Compound & Case & Method & Remark & Average bond distance of Be to its bonded neighbors [angstrom] \\
\hline
tetragonal (P42/nmc) HfO2 with Be on 3.12% of the cation sites and compensating vacancies on 1.56% of the O sites & clamped to the polar phase's (111) plane at 0% biaxial strain, in its own lowest orientation, one quasi-random Hf31BeO63 cell & r2SCAN+rVV10 & the tetragonal cell is distorted, and is tetragonal only on average & 1.661 \\